Calculated properties

cubic MgPtIn(1 1 0) surface (space group #216) (11.1 Å thick film) was studied in HSE06, where its average DOS within approximately ±0.2 eV of the Fermi level equals 0.420 states/eV per atom.
monoclinic Ag₂In₃Sn₂(1 1 0) surface (space group #12) (8.4 Å thick film) was studied in SG4 (remark: doubtful), where its average DOS within approximately ±0.2 eV of the Fermi level equals 0.383 states/eV per atom.
A (101) surface slab of TiBi₂ (roughly 9 Å in thickness, outermost Bi sites occupied by As) was studied in HSE06, where its average DOS within approximately ±0.2 eV of the Fermi level equals 0.424 states/eV per atom.
trigonal Nb₂W₄Mo₃(101̄0) surface (space group #164) (7.8 Å thick film) was studied in BLYP, where its average DOS within approximately ±0.2 eV of the Fermi level equals 0.878 states/eV per atom.
Within r2SCAN, tetragonal Sc₂Cu₂In(1 0 0) surface (space group #127) (14.3 Å thick film) is found to have an average DOS within approximately ±0.2 eV of the Fermi level of 0.806 states/eV per atom.
CaRhSi (space group P4/nmm) was studied in rev-vdW-DF2, where its average DOS within approximately ±0.2 eV of the Fermi level equals 0.457 states/eV per atom.
monoclinic WSb₂S(1 1 0) surface (space group #12) (12.5 Å thick film) was studied in PBEsol, where its average DOS within approximately ±0.2 eV of the Fermi level equals 0.334 states/eV per atom.
Within r2SCAN+D3(BJ), monoclinic Hf₂NbVN₄ (space group #8) is found to have an average DOS within approximately ±0.2 eV of the Fermi level of 0.225 states/eV per atom.
Within r2SCAN, orthorhombic VNi₅(1 0 0) surface (space group #65) (5.2 Å thick film) is found to have an average DOS within approximately ±0.2 eV of the Fermi level of 1.205 states/eV per atom.
tetragonal MoRh₄Pt₄(1 0 0) surface (space group #139) (4.1 Å thick film) was studied in MS-B86bl, where its average DOS within approximately ±0.2 eV of the Fermi level equals 1.771 states/eV per atom.
Within HSE06, the (110) surface of TiV3 (space group Cmcm) (9.9 Å film) is found to have an average DOS within approximately ±0.2 eV of the Fermi level of 0.817 states/eV per atom.
tetragonal Sr₂Pd₄As₃(1 0 0) surface (space group #119) (8.5 Å thick film) was studied in SCAN+rVV10 (remark: doubtful), where its average DOS within approximately ±0.2 eV of the Fermi level equals 0.464 states/eV per atom.